Calculated properties

AlCa2GeAs [P21/m]
functional: HSE06
calculated minimum direct band gap: 0.32 eV
calculated electronic band gap E_g with SOC included: 0.30 eV
calculated minimum vertical band gap in the presence of SOC: 0.30 eV

arsenopyrite-type RuAsS
functional: GW (G0W0 from r²SCAN)
calculated minimum direct band gap: 1.51 eV
QP renormalization factor Z_VBM: 0.75
Z factor at the conduction band edge: 0.74
calculated electronic band gap E_g with SOC included: 1.31 eV
calculated minimum vertical band gap in the presence of SOC: 1.51 eV
experiment: optical gap 1.2 eV (arsenopyrite type, 298 K, approximate, diffuse reflectance)